| formula | space group | functional | result |
|---|---|---|---|
| Rb4Sb2S5 | Cm, no. 8 | r²SCAN+rVV10 | shortest Sb–S bond length 2.39 Å; shortest Rb–S bond length 3.24 Å |
| CePdGa3 | Cmcm | r²SCAN | shortest Pd–Ga bond length 2.49 Å; shortest Ce–Ga bond length 3.13 Å |
| BiAlS2 | C2/c | r²SCAN | shortest Al–S bond length 2.40 Å; shortest Bi–S bond length 2.80 Å |
| Sn2GaK5 | P2_1/m, no. 11 | r²SCAN | shortest Ga–Sn bond length 2.54 Å; shortest K–Sn bond length 3.47 Å |
| Ca2Pt2Au | C2/c | r²SCAN | shortest Pt–Pt distance 2.63 Å; shortest Pt–Au bond length 2.71 Å; shortest Ca–Pt bond length 2.96 Å |
| YbSbO3 | R-3, no. 148 | r²SCAN | shortest Sb–O bond length 2.03 Å; shortest Yb–O bond length 2.19 Å |
| Sr2YScS4 | P2/m | r²SCAN | shortest Sc–S bond length 2.70 Å; shortest Y–S bond length 2.76 Å; shortest Sr–S bond length 2.92 Å |
| Ti6MgS12 | C2/m, no. 12 | r²SCAN | shortest Ti–S bond length 2.38 Å; shortest Mg–S bond length 2.57 Å |
| InTiSe2 | R-3m | r²SCAN | shortest Ti–Se bond length 2.55 Å; shortest In–Se bond length 3.03 Å |
| RhAgBaCl6 | P312, no. 149 | r²SCAN+rVV10 | shortest Rh–Cl bond length 2.35 Å; shortest Ag–Cl bond length 2.72 Å; shortest Ba–Cl bond length 3.06 Å |
| K8ZnTl10 | P4/nnc | r²SCAN | shortest Zn–Tl bond length 2.90 Å; shortest K–Tl bond length 3.52 Å |
| Sn2Na4Si3O12 | R-3c, no. 167 | r²SCAN | shortest Si–O bond length 1.62 Å; shortest Sn–O bond length 2.01 Å; shortest Na–O bond length 2.43 Å |